DFT results

We ran DD-PBE0 on HSE06 geometries on the Mg–Al complex (MgIn–AlIn) in c-In$_{2}$O$_{3}$ (charge 0, spin 1/2, on the In site with 6 O at a mean 2.18 Å and the In site with 6 O at a mean 2.19 Å, about C1 symmetry, nucleus: In with 6 O at 2.13 to 2.35 Å, 2.35 Å from the atom with the most spin) (remark: a lower, rearranged state exists) and found that its NQCC of ¹¹⁵In is 196 MHz and its N↑ − N↓ in the atom's Voronoi cell is -0.005 electrons.